compound  system  functional  remark  minimum interatomic separation R_min in a collision at 1000 eV [Å]  minimum interatomic separation R_min in a collision at 3000 eV [Å]
pair of neutral Co atoms in vacuum  lowest state found, head-on (180° c.m. scattering), c.m. energies  scalar-relativistic PBE0  not checked against measurements  0.520  0.3693